DFT results

Formula & Symmetry & Method & Result \\
\hline
AsF11HNSXe & P-1, triclinic & r²SCAN+rVV10 & nearest neighbours (N–H) 1.03 Å; nearest neighbours (S–F) 1.57 Å; nearest neighbours (As–F) 1.72 Å; nearest neighbours (N–Xe) 2.07 Å \\
Ba3SrPd8 & R3m & r²SCAN & nearest neighbours (Pd–Pd) 2.79 Å; nearest neighbours (Sr–Pd) 3.27 Å; nearest neighbours (Ba–Pd) 3.28 Å \\
SrCuNpO5 & P-1 & r²SCAN & nearest neighbours (Cu–O) 1.83 Å; nearest neighbours (Np–O) 1.89 Å; nearest neighbours (Sr–O) 2.50 Å \\
AgBr5Rb4 & I4, tetragonal & r²SCAN+rVV10 & nearest neighbours (Ag–Br) 2.78 Å; nearest neighbours (Rb–Br) 3.27 Å \\
Ba4NiO30Ta10 & C2, monoclinic & r²SCAN+U & nearest neighbours (Ta–O) 1.89 Å; nearest neighbours (Ni–O) 2.08 Å; nearest neighbours (Ba–O) 2.67 Å \\
BMoW & Fmmm, orthorhombic & r²SCAN & nearest neighbours (W–B) 2.37 Å; nearest neighbours (Mo–B) 2.38 Å \\
AlLa3Pt8 & R3m, rhombohedral & r²SCAN & nearest neighbours (Pt–Al) 2.54 Å; nearest neighbours (Pt–Pt) 2.71 Å; nearest neighbours (La–Pt) 3.02 Å \\
BGa2O6Y & C2/c, monoclinic & r²SCAN & nearest neighbours (B–O) 1.44 Å; nearest neighbours (Ga–O) 1.82 Å; nearest neighbours (Y–O) 2.26 Å \\
Ag2InS4Sc & I-4, tetragonal & r²SCAN & nearest neighbours (Sc–S) 2.45 Å; nearest neighbours (In–S) 2.47 Å; nearest neighbours (Ag–S) 2.56 Å \\
SiTa2V3 & R-3m, rhombohedral & r²SCAN & nearest neighbours (V–V) 2.46 Å; nearest neighbours (V–Si) 2.53 Å; nearest neighbours (Ta–Si) 2.89 Å \\
Cs4Na2ScGaF12 & R-3m & r²SCAN & nearest neighbours (Ga–F) 1.91 Å; nearest neighbours (Sc–F) 2.02 Å; nearest neighbours (Na–F) 2.23 Å; nearest neighbours (Cs–F) 3.11 Å \\
Ge3Sb5Yb8 & I4/mmm, tetragonal & r²SCAN+rVV10 & nearest neighbours (Ge–Ge) 2.52 Å; nearest neighbours (Yb–Ge) 2.89 Å; nearest neighbours (Yb–Sb) 3.00 Å; nearest neighbours (Sb–Sb) 3.28 Å \\
CsCuF4Rb & Cmcm, orthorhombic & r²SCAN & nearest neighbours (Cu–F) 1.88 Å; nearest neighbours (Rb–F) 2.84 Å; nearest neighbours (Cs–F) 2.97 Å \\
F3Li2Rb & I4/mmm, tetragonal & r²SCAN & nearest neighbours (Li–F) 1.88 Å; nearest neighbours (Rb–F) 2.73 Å \\
HfMoTa & I4mm, tetragonal & r²SCAN & nearest neighbours (Ta–Mo) 2.72 Å; nearest neighbours (Hf–Mo) 2.89 Å \\
AgCdGaF6 & P-31c & r²SCAN & nearest neighbours (Ga–F) 1.90 Å; nearest neighbours (Cd–F) 2.24 Å; nearest neighbours (Ag–F) 2.47 Å \\